Computed values

## gas-phase reaction Al(CH3)3 + HOSiH2OSiH2OH → Al(OSiH2OSiH2OH)(CH3)2 + CH4, path: direct proton transfer from the second OH; second reactant: a molecular model of a pair of neighbouring silanols; surface modeled: silica
ωB97M-V//ωB97X-D3(BJ) results
remark: not checked against measurements
enthalpic barrier at 298 K from infinitely separated reactants along the singlet reaction path: -31.3 kJ mol⁻¹

## initially bare tetragonal SrTiO3(001), TiO2-ended, after replacing 14.9 O per nm² by S, surface area of 1.21 nm² per cell
HSE06//r2SCAN+rVV10 results
remark: a rebuilt layer, which a real surface needn't reach
shift of the vacuum level from the unmodified surface, relative to the potential deep in the slab: 1.35 eV

## YAl₃N₄ [#8], platinum incorporated on the aluminum sublattice, ordered-alloy cell, site 2a, N coordination number 4, mean interatomic distance to these N atoms 1.95 Å
r2SCAN with HSE06 band edges results
remark: spin-orbit coupling matters here, and is left out; less sure for a partly filled d or f shell; the host's gap may be too narrow
(2+/+) charge transition level above the VBM: 0.93 eV
(2+/+) charge transition level below the CBM: 2.79 eV
(+/0) charge transition level above the VBM: 1.25 eV
(+/0) charge transition level below the CBM: 2.46 eV
(0/-) charge transition level above the VBM: 1.96 eV
(0/-) charge transition level below the CBM: 1.75 eV

## amorphous In-Ga-Zn oxide (In:Ga:Zn = 2:1:1), Zn atom (bonded to 4 O; 2.91 Å from the defect) at interstitial H (charge +1; as a hydroxyl; nearest metals Zn at 2.5 Å, In at 2.6 Å, Zn at 2.7 Å, Ga at 2.9 Å and Zn at 2.9 Å)
r2SCAN meta-GGA results
remark: not checked against measurements; a learned potential made the glass; includes a lasting rearrangement of the glass; without the cell's charged background, about 0.2 eV higher per unit of positive charge; with the core hole its sign may differ
initial-state contribution to the Zn 1s binding energy shift from the average over Zn atoms in the defect-free film: 0.14 eV
initial-state Zn 1s core-level binding energy shift relative to the same atom in the defect-free structure: -0.02 eV

## WS₂ (tungsten disulphide), W primary knock-on atom (PKA), 2H stacking, PKA with 6 bonded S, 150-atom cell, 0 K, lattice from r2SCAN+rVV10, launched along [-1 0.73 0.27 -0.02] (55° from a bonded neighbour), path 0.8 Å from the W atom 3.1 Å in front, one trajectory with 51.4 eV recoil energy
r2SCAN molecular dynamics results
PKA kinetic energy at t = 9.08 fs: 46.48 eV
PKA kinetic energy at t = 12.33 fs: 43.36 eV
PKA kinetic energy at t = 19.21 fs: 35.64 eV
PKA kinetic energy at t = 29.59 fs: 16.91 eV
PKA kinetic energy at t = 43.06 fs: 6.13 eV
PKA kinetic energy at t = 64.42 fs: 2.01 eV

## Si (silicon) [#227], Zn_i at the core of the undissociated screw dislocation, Burgers vector 1/2⟨110⟩, line along ⟨110⟩, core structure: glide set, reconstructed with a double period, one defect per 15.4 Å of line
r2SCAN meta-GGA results
shortest bond length of Zn at the dislocation core in the 0 charge state: 2.33 Å
Löwdin charge on Zn at the dislocation core in charge state 0: 1.12 e
core-centre distance of the minimum-energy site, charge 0: 0.6 Å
excess Voronoi volume, in the undecorated dislocation core, of the lowest-energy site for defect charge 0: 2.9 %

## amorphous Ga-Zn oxide (Ga:Zn = 1:2), Zn atom (neighbours O at 1.94, 2.00, 2.05, 2.19 and 2.25 Å; nearest metal Ga at 2.75 Å; 4.49 Å from the defect) at an O vacancy (charge +1; the missing O was bonded to 2 Ga and 1 Zn; nearest metals Zn at 1.4 Å, Ga at 2.1 Å, Ga at 2.5 Å, Ga at 2.7 Å and Ga at 3.3 Å)
LAK on r2SCAN geometries results
remark: a learned potential made the glass; this form is never the stable one in HSE06
local s spin magnetization inside the PAW sphere: 0.003 electrons
atomic p spin population (PAW sphere): 0.002 electrons
on-site d spin population (PAW sphere): 0.001 electrons

## single Au adatom on W(110) with both in-plane lattice constants reduced by 3%
r2SCAN+rVV10 results
nearest-neighbour distance to W at the saddle point for the most facile hop: 2.62 Å
vertical distance above the clean surface's outermost atom at the saddle of the minimum-barrier hop: 2.27 Å
atoms-in-molecules (AIM) charge at the saddle point of the minimum-barrier hop: -0.46 e
absolute Hirshfeld spin moment of the adatom at the saddle point of the easiest hop: 0.00 μB

## ordered AlSb₀.₅As₀.₅ [#115], iron incorporated on the aluminum sublattice, ordered alloy
r2SCAN+rVV10 results
unpaired electron count at charge 0: 5
unpaired electron count at charge -1: 4
m_loc(Fe), q = 0, PAW-sphere projection: 3.55 μB
m_loc(Fe), q = -1, PAW-sphere projection: 3.27 μB

## CH₃CH₂OH* + O* → CH₃CH₂O* + OH* on Ru(0001) (9.8 O/nm² precoverage), in-plane cell area 1.02 nm²
r2SCAN+rVV10//rev-vdW-DF2 results
remark: the same calculation in rev-vdW-DF2 missed its lab check on clean surfaces' barriers
activation energy of the reverse reaction from the separately adsorbed products: 0.19 eV
difference in gas-referenced transition-state energy between the covered and clean surfaces (covered − clean): 0.43 eV

## Si₂N₂O (disilicon dinitride oxide) [#36], pair made of aluminum incorporated on the silicon sublattice and aluminum incorporated on the silicon sublattice, charge -1, spin 1/2, about C1 symmetry, nucleus: N with 1 Si at 1.73 Å and 2 Al at 1.87 to 1.88 Å, with the most spin
r2SCAN on HSE06 geometries results
¹⁴N quadrupole coupling constant e²qQ/h: 5.24 MHz
atomic spin population (Voronoi partitioning): 0.786 electrons

## C [Fd-3m], N on C's site next to N on C's site, charge +1, spin 1/2, about D3d symmetry, nucleus: C with 1 N at 1.48 Å and 3 C at 1.53 to 1.55 Å, 1.48 Å from the atom with the most spin, mean of 6 alike
r2SCAN on HSE06 geometries results
remark: in a test radical the isotropic part was over 25% off the all-electron value
isotropic HFCC for ¹³C: -14.5 MHz
dipolar part of the ¹³C hyperfine interaction, (A∥ − A_iso)/2: 1.28 MHz

## S-decorated O vacancy near the interface of amorphous HfO₂ on amorphous InGa₃Zn₂O₈, 0.2 Å into the a-HfO₂ from interface 1
r2SCAN meta-GGA results
remark: one site in one model; includes a wider rearrangement of the stack; a lower structure may be missing; the defect moves or rebonds away from this site; not checked against measurements
binding energy of S relative to a free S atom (positive if bound), Fermi level at the CBM of amorphous InGa₃Zn₂O₈: 2.67 eV

## freestanding (111)-oriented nonpolar Pbcn Hf₀.₅Zr₀.₅O₂ thin film with a thickness of 5 cation layers, indexed with a = 4.9 Å, b = 5.7 Å, c = 5.2 Å, Hf and Zr on alternating planes, each surface with 2 × (2 F in place of one O) per 48 Å²
r2SCAN+rVV10 results
remark: not checked against measurements
interlayer spacing between cation layers 1 and 2 (numbered from the surface with the higher vacuum level): 3.057 Å
interlayer spacing between cation layers 2 and 3 (numbered from the surface with the higher vacuum level): 3.042 Å
interlayer spacing between cation layers 3 and 4 (numbered from the surface with the higher vacuum level): 3.041 Å
interlayer spacing between cation layers 4 and 5 (numbered from the surface with the higher vacuum level): 3.054 Å

## (110) face of bare niobium, ordered monolayer of the carboxylic acid C9H18O2 (R-COOH → RCOO* + ½ H2, R = octyl), coverage 3.72 molecules nm⁻², 2 per surface cell
BEEF-vdW on rev-vdW-DF2 geometries results
remark: this kind of calculation missed its lab check; such changes were mostly too negative; a carboxylate has bent over, and binds through its carbon too
Φ_coated − Φ_uncoated: -0.89 eV

## amorphous In-Ga-Zn-O (In:Ga:Zn = 1:4:1), Ga atom (bonded to 5 O; 3.08 Å from the defect) at interstitial H (charge -1; as H on metal; nearest metals Ga at 1.6 Å, Zn at 2.7 Å, Ga at 3.1 Å, Ga at 3.2 Å and Zn at 3.3 Å)
HSE06 on r2SCAN geometries results
remark: such values missed their lab check; a learned potential made the glass; usually not the lowest form at this charge
quadrupole interaction constant C_Q of the ⁷¹Ga nucleus: -16.0 MHz

## MgZn7Se8 [F-43m], Sn on Se's site, an ordered alloy, on the 16e site with 4 Zn neighbours at a mean 2.47 Å
DD-RSH-CAM results
luminescence band width at 300 K for capture of a hole by the defect with charge 0: 0.34 eV

## amorphous In-Ga-Zn-O (In:Ga:Zn = 5:1:6), O atom (bonded to 2 In and 1 Zn; 2.44 Å from the defect) at an O vacancy holding one H (charge -1; as H on metal; the missing O was bonded to 3 In and 1 Ga; nearest metals In at 2.2 Å, In at 2.6 Å, Ga at 2.7 Å, In at 2.8 Å and In at 3.3 Å)
r2SCAN meta-GGA results
remark: not checked against measurements; a learned potential made the glass; it may ionize in a larger cell; metals trap two of the electrons, and in HSE06 such forms are almost never as stable as charge +1; without the cell's charged background, about 0.2 eV higher per unit of positive charge; with the core hole its sign may differ
initial-state contribution to the O 1s binding energy shift from the average over O atoms in the defect-free film: 0.26 eV
initial-state O 1s core-level binding energy shift relative to the same atom in the defect-free structure: 0.67 eV

## clean RuO₂(110) surface, ordered monolayer of the alcohol C4H10O (R-OH → RO* + H*, R = butyl, H* on a surface anion), coverage 3.4 molecules nm⁻², 2 per surface cell
rev-vdW-DF2 results
remark: this kind of calculation missed its lab check; r2SCAN+rVV10's magnetism here may be an artefact; such changes were mostly too negative; without spin, though the layer may be magnetic
Φ_coated − Φ_uncoated: -0.62 eV

## Mo(110), with half a layer of O in threefold hollows (2×1), surface Mo atom (bonded to O and 10 Mo, and to N of the adsorbate; 1.1 Å below the adsorbate-free surface's top heavy atom; one of 2 alike) beside reacted Zr(NEtMe)4 (split into C9H24N3Zr (on Mo and O) and C3H8N (on Mo)), coverage 0.55 per nm²
r2SCAN+rVV10 results
remark: other products may be lower
bond length d(Mo-O): 2.13 Å
minimum Mo–Mo bond length: 2.54 Å
maximum bond distance r_max(Mo–Mo): 3.22 Å
Mo–N bond length to the adsorbate: 2.42 Å

## reactant complex of the gas-phase oxidative addition Ru(cymene) + Si2H6 → Ru(cymene)(SiH3)2, triplet; cymene: p-cymene
ωB97X-V results
net charge of the first reactant fragment from Hirshfeld population analysis: 0.05 e
total spin population on the atoms of the first reactant: 1.99

## amorphous indium gallium oxide (In:Ga = 1:1 in atomic ratio) with interstitial oxygen, at a site where it rests at charge 0 as a peroxide ion, with O bonded to Ga at 1.89 Å, In at 2.21 Å, and O bonded to In at 2.15 Å, Ga at 2.27 Å, In at 2.37 Å, Fermi level at the conduction band minimum, against ½O2
HSE06 (relaxed in HSE06) results
remark: a learned potential made the glass; not checked against measurements, and a related check on crystals missed; one site in one model
formation energy of the defect in the -1 charge state: 0.21 eV
formation energy of the defect in the -2 charge state: -1.09 eV

## AlN [P63mc], V on Al's site at the threading edge (a-type) dislocation, Burgers vector 1/3⟨11-20⟩, line along [0001], glide plane (1-100), core structure: 4 ring, one defect per 10.0 Å of line
HSE06 on r2SCAN geometries results
remark: not checked against measurements
ε(+1/0) − E_VBM in the bulk: 2.29 eV
ε(0/-1) − E_VBM in the bulk: 4.67 eV

## Hf₀.₅Zr₀.₅O₂/SiO₂ gate stack on Si(001), Si atom (bonded to 4 O at 1.59 to 1.62 Å; 3.5 Å from the defect's centre; 1.7 Å into the amorphous SiO2 from the SiO2/Hf0.5Zr0.5O2 interface nearest the channel's lower face) at an O vacancy (charge +2; 0.9 Å into the amorphous Hf0.5Zr0.5O2 from the SiO2/Hf0.5Zr0.5O2 interface nearest the channel's lower face) in a stack
PBEsol ΔSCF on HSE06 geometries results
remark: atoms' shifts narrowly missed their lab check; one small model of the interface; includes a wider rearrangement of the stack; atoms move off their sites; the frozen core made Si's shifts 12% too large in test molecules; includes this model's interface dipole
Si 2p core-level shift relative to the mean binding energy inside defect-free Si: 3.30 eV
Si 2p binding energy shift due to initial-state effects, relative to the line averaged over the silicon interior before the defect is introduced: 1.31 eV
final-state contribution to the Si 2p core-level shift relative to the mean line inside defect-free Si: 1.99 eV

## monoclinic gallium(III) oxide, calcium incorporated on the gallium sublattice, Ga sublattice position coordinated by 6 O atoms, mean separation 2.00 Å, total spin magnetization 1 μB (charge state 0), 0 μB (charge state -1)
r2SCAN meta-GGA results
remark: the host also self-traps holes; from an extrapolated curve; such barriers missed their lab check, and real ones can be far lower
ΔEb for hole capture, q = -1 (classical, from potential energy curves along the configuration coordinate): 0.02 eV
hole capture barrier from Marcus theory (initial charge state -1): 0.02 eV

## hydroxyl-covered anatase TiO₂(001) with a terminal OH density of 4.7 × 10¹⁴ cm⁻², Cl atom (in ClHOTi; bonded to Ti) of the adsorbed product of the step (O)2TiCl2* + H2O → (O)2TiCl(OH)* + HCl (earlier: TiCl4 binds at O-H and loses Cl as HCl, then the grafted group loses Cl as HCl to another O-H), at a coverage of 0.78/nm²
PBEsol ΔSCF on r2SCAN+rVV10 geometries results
remark: its lab check passed, but had no case like this; the real surface's full reconstruction is left out; the product may have lower forms
binding energy Eb of the chlorine 2p3/2 level with respect to the vacuum level of the surface without adsorbates (calibrated to one measured line): 204.20 eV

## theta-aluminum oxide, pair made of nitrogen incorporated on the oxygen sublattice and an aluminum vacancy, charge -2, spin 1, on the Al site with 4 O at a mean 1.77 Å and the O site with 3 Al at a mean 1.83 Å, about Cs symmetry, nucleus: Al with 6 O at 1.84 to 1.96 Å, part of the defect, 3.53 Å from the atom with the most spin
DD-PBE0 on HSE06 geometries results
²⁷Al quadrupolar coupling constant: 4.93 MHz
atomic spin population (Voronoi partitioning): 0.000 electrons

## hydroxylated monoclinic HfO₂(1̄11) with 2.3 terminal and 2.3 bridging OH/nm², reaction O-H* + SiMe3(NHSiMe3) → O-SiMe3* + SiMe3(NH2) (first ligand exchange), A = 1.31 nm² per surface cell
r2SCAN+rVV10 results
remark: other bonds change too
ZPE correction to the apparent activation barrier, measured from the separated reactants: 0.03 eV
zero-point correction to ΔE_rxn, from the separated reactants to the separated products: 0.01 eV

## antipolar orthorhombic (Pbca) HfO2 with Y on 12.5% of the cation sites and compensating vacancies on 3.12% of the O sites, with the dopants filling adjacent cation planes in turn, normal to the polar phase's c axis, stress-free, Hf28Y4O62 cell
DFT-LDA results
pseudocubic lattice parameter, shortest axis: 4.999 Å
intermediate pseudocubic lattice constant: 5.052 Å
long-axis lattice parameter of the pseudocubic cell: 5.172 Å

## bare Ge(100) slab with p(2×2) dimer buckling, surface Ge atom (bonded to 3 Ge, and to N of the adsorbate; 0.5 Å below the adsorbate-free surface's top heavy atom; one of 2 alike) beside the adsorbed product of the step Zr(NMe2)4 → Zr(NMe2)3* + NMe2*, at a coverage of 0.78/nm²
r2SCAN on r2SCAN+rVV10 geometries results
remark: the product may have lower forms
ground-state partial charge on Ge from Bader analysis: 0.52 e
QTAIM charge of Ge in the presence of the core hole, including the hole's charge: 0.27 e
highest minus lowest initial-state Ge 3d5/2 core-level shift (CLS) among like atoms: 0.28 eV

## monoclinic (P21/c) Hf0.5Zr0.5O2 with Ca on 6.25% of the cation sites and compensating vacancies on 3.12% of the O sites, clamped to the polar phase's (001) plane at +2% biaxial strain, in its own lowest orientation, one quasi-random Hf15Zr15Ca2O62 cell
DFT (PBEsol) results
remark: not checked against measurements
relative energy with respect to the ferroelectric Pca2_1 film: -69.2 meV per formula unit

## the aqueous oxidation of the Ge-Ge bond of Ge(GeH3)(SiH3)(OH)-GeH3 (a cluster model of SiGe) by H2O2, 3 further explicit waters, etchant at 1 mol/L, one-step oxidation
LC-ωPBE-D3(BJ)/SMD//B3LYP-D4 results
remark: this method missed its lab check; a lower path may exist; ωB97M-V's barriers for Ge and SiGe are far above those from measured etch rates
activation free energy at 25 °C (largest rise from the reactants or any earlier minimum): 172.5 kJ mol⁻¹
log10 of the per-bond transition state theory rate in s⁻¹ at 25 °C in 1 M etchant: -17.4